Sn3Si4Ge7 in R3, neutral Si vacancy (site 1 of 2), 28-atom cell, from the pure elements / HSE06 (remark: doubtful: it includes the strain energy of another functional's geometry) / ΔE_f 3.22 eV
WZ AlAs, neutral V_As, supercell of 48 atoms / r²SCAN / total spin moment m_s of the cell 0.998 μ_B / largest single-site spin moment (m_max) 0.146 μ_B